| Formula | Space group | Functional | Calculated smallest valence-to-conduction band separation at the same k-point [eV] | Calculated SOC-corrected band gap [eV] | Calculated minimum direct band gap with spin-orbit coupling [eV] |
|---|---|---|---|---|---|
| Ag₂O₇SrTa₂ | Immm, #71 | HSE06 hybrid DFT | 2.81 | 2.61 | 2.76 |